r²SCAN run on SiC (space group P6₃mc, #186), Frank partial of vacancy type, 4H stacking, ⟨11-20⟩ line with b = 1/4[0001], fault lying in (0001), lowest-energy reconstruction found for the core, dipole array, core spacing 16 Å (remark: not checked against measurements) finished: min. bond angle (Si core) = 85 deg, largest bond angle in the Si core = 136 deg, min. ΔV_Voronoi/V_bulk, Si core = -6.8 %, max[(V_Voronoi − V_bulk)/V_bulk] over atoms at the Si core = 19.3 %
r²SCAN run on zinc telluride ZnTe (space group F4̄3m, #216), Frank partial of vacancy type, b = 1/3⟨111⟩, line direction ⟨110⟩, stacking fault on (111), lowest-energy core structure found, dislocation dipole array with core separation 20 Å (remark: not checked against measurements) finished: min. bond angle (Zn core) = 56 deg, largest bond angle in the Zn core = 148 deg, min. ΔV_Voronoi/V_bulk, Zn core = -14.0 %, max[(V_Voronoi − V_bulk)/V_bulk] over atoms at the Zn core = 25.0 %